{"formula": "VO", "sg": "C2/m", "xc": "the RPA on formation and cohesion (on r²SCAN's orbitals)", "remark": "from bcc V and O2 molecules", "E_f (RPA) [eV atom⁻¹]": -2.00, "expt.": "VO (face-centred cubic, Fm-3m): formation enthalpy -431.8 kJ/mol (298 K)"}
{"formula": "Si2Te3", "sg": "No. 166", "xc": "the RPA on formation and cohesion (on r²SCAN's orbitals)", "E_f (RPA) [eV atom⁻¹]": 0.07, "RPA cohesive energy [eV atom⁻¹]": 3.04, "expt.": "Si2Te3 (P-31c): formation enthalpy -18.6 kcal/mol (298 K)"}
{"formula": "NbZrCN", "sg": "No. 186", "xc": "the RPA on formation and cohesion (on r²SCAN's orbitals)", "remark": "from hcp Zr", "E_f (RPA) [eV atom⁻¹]": -1.25}
{"formula": "Li2PdAg2", "sg": "R-3m", "xc": "the RPA on formation and cohesion (on r²SCAN's orbitals)", "E_f (RPA) [eV atom⁻¹]": -0.21, "RPA cohesive energy [eV atom⁻¹]": 2.60}
{"formula": "Bi2Pd", "sg": "No. 225", "xc": "the RPA on formation and cohesion (on r²SCAN's orbitals)", "E_f (RPA) [eV atom⁻¹]": -0.26, "RPA cohesive energy [eV atom⁻¹]": 3.14}
{"formula": "MnP-type WP", "xc": "the RPA on formation and cohesion (on r²SCAN's orbitals)", "E_f (RPA) [eV atom⁻¹]": -0.39, "RPA cohesive energy [eV atom⁻¹]": 6.27}
{"formula": "CoFeMnSi", "sg": "No. 216", "xc": "the RPA on formation and cohesion (on r²SCAN's orbitals)", "remark": "from α-Mn and ferromagnetic hcp Co", "E_f (RPA) [eV atom⁻¹]": -0.27}
{"formula": "ZnCu3S8", "sg": "No. 148", "xc": "the RPA on formation and cohesion (on r²SCAN's orbitals)", "E_f (RPA) [eV atom⁻¹]": -0.25, "RPA cohesive energy [eV atom⁻¹]": 2.98}